DFT results

Within HSE06, V$_{\mathrm{As}}$ in cubic GaAs (charge 0, spin 1/2, about Cs symmetry, nucleus: As with 4 Ga at 2.44 to 2.48 Å, 2.48 Å from the atom with the most spin, mean of 2 alike) (remark: this charge is never the stable one; the isotropic part lacks core polarization; in a test radical the isotropic part was over 25% off the all-electron value) is found to have an A$_{iso}$(⁷⁵As) of 124 MHz and a ⁷⁵As anisotropic hyperfine constant b (A∥ = a + 2b) of 17.4 MHz.